compound & system & functional & remark & ¹⁷O C_Q [MHz] \\
\hline
InGaZnO4 quenched into the amorphous state at 3 K ps⁻¹ & O atom (bonded to 1 In and 3 Zn at 1.93 to 2.16 Å), undefected host, quenched structure no. 4 & LAK on r²SCAN geometries & such values missed their lab check; a learned potential made the glass; the sign means little, as η is near 1 & -2.38 \\